compound; space group; case; theory; remark; result
gaseous CoI; -; name: cobalt monoiodide; binary-encounter-Bethe (BEB) theory on Hartree-Fock orbitals with an ωB97M-V threshold; not checked against measurements; electron energy at the peak of the ionization cross section 62 eV
interstitial O near the interface of amorphous Al2O3 on amorphous In3GaZn2O8; -; 2.9 Å into the amorphous Al2O3 from interface 2, bonded to 2 Al + 1 In at charge +2, bonded to 2 Al + 1 Zn at charge -2, Fermi level at the VBM of amorphous In3GaZn2O8, against O2 molecules; HISS; "one site in one model; includes a wider rearrangement of the stack; the defect moves or rebonds away from this site; its depth differs with its charge; not checked against measurements"; formation energy (charge +2) -1.38 eV
OH-terminated amorphous SiO2 (4.1 OH nm⁻²); -; "band of the Si-O stretch of OH bonded to Si (mixed with the antisymmetric Si-O stretch of O bonded to two Si; the lower in wavenumber of 2 such; 2 modes per cell) at the reacting site after the step O-H* + O-SiMe2(NMe2)* → (O)2SiMe2* + HNMe2 (earlier: SiMe2(NMe2)2 binds at O-H and loses NMe2 as HNMe2), cell area 1.5 nm²"; PBEsol; "one small patch, and a learned potential made the glass; the product may have lower forms"; mean length of the stretching bonds 1.620 Å
non-crystalline GeSe; -; reaction Ge-Se + HCl → Ge-Cl + H-Se of one molecule with one Ge-Se bond, attack on Ge bonded to 1 Se and 3 Ge, at one 2.41 Å bond chosen for a low-energy TS, the leaving Se linking 2 Ge at 113°; rev-vdW-DF2 on r²SCAN+rVV10 geometries; "the same calculation in r2SCAN+rVV10 missed its lab check on reaction energies; a learned potential made the glass; the attacked bond doesn't fully break"; reaction energy (from the free gas and the empty glass, negative if favourable) -0.09 eV
product complex for the gas-phase ligand-exchange reaction MoOF4 + TiCl4 → MoOClF3 + TiCl3F; -; singlet spin state; ωB97X-D3(BJ); -; "entropy at 298 K and 1 bar relative to the separated reactants -159.1 J/(mol K); F-Ti distance (additional bond between the two reactants) 2.23 Å; F-Ti Mayer bond order (additional bond between the two reactants) 0.21; total Hirshfeld charge on the first reactant's atoms -0.03 e"
bare bixbyite In2O3(111); -; C atom (bonded to O and 2 C) of intact adsorbed hexafluoroacetylacetone (enol), coverage 0.56 per nm²; HSE06 ΔSCF on r²SCAN+rVV10 geometries; not checked against measurements; core-level C 1s binding-energy shift (relative to C bonded to O and 2 C in gaseous Hhfac, 1.31, 1.36 and 1.52 Å from its heavy neighbours) -2.57 eV
α-Ga2O3 (R-3c) with 1.56 at.% of the Ga sublattice occupied by Sn (6.5×10^20 cm^-3); -; host at its undoped r2SCAN lattice constants, with an ordered array of neutral impurities; r2SCAN; not checked against measurements; change from spin-orbit coupling in the Fermi level's depth in the band (undoped host with as many electrons in rigid bands) 0.000 eV
single Ga atom on freestanding 1H-phase MoTe2 monolayer with two Te vacancies on opposite faces at nearest sites; -; -; RPBE on r²SCAN+rVV10 geometries; "not checked against measurements; a trap on the path costs more to leave; leaving the opening costs more"; barrier to pass through the sheet from where it lands 0.53 eV
O vacancy near the interface of a-SiO2 on ML MoS2; -; interface 2, depth 7.3 Å into a-SiO2, 2 silicon neighbors; HSE06+D3(BJ); "one site in one model; this method missed its lab check"; isotropic Si-29 hyperfine coupling of the atom with the most spin (charge state +1) -1384.3 MHz
Rh; Fm-3m, No. 225; adsorbed Cl* on the (111) facet, Cl in a mid-terrace fcc site on unreconstructed vicinal (332), coordinated to 3 terrace Rh, close-packed B-type steps (triangular microfacet), terrace width 12.3 Å, one Cl per 8.0 Å of step; PBEsol; converged only to about 0.04 eV; change in the work function from the clean surface's -0.03 eV
amorphous ternary oxide containing indium and zinc in a mole ratio of 1 to 2; -; O atom (bonded to 4 In at 2.16 to 2.21 Å), quenched, defect-free, sample ID 3; r²SCAN with semicore states; "such values missed their lab check; a learned potential made the glass; the sign means little, as η is near 1"; quadrupole coupling C_Q of ¹⁷O 1.13 MHz
bare α-MoO3(010); -; ligand transfer O* + TaF5 → O-TaF4* + F*, which hands F to a top Mo atom (originally bonded to 6 O), 1.29 nm² cell; HSE06-D3(BJ)//r²SCAN+rVV10; "not checked against measurements; the slab may be too thin"; "adsorption energy before reaction (negative if bound) -0.69 eV; reaction energy (from the separated reactants to the product, at the best site found) -0.28 eV"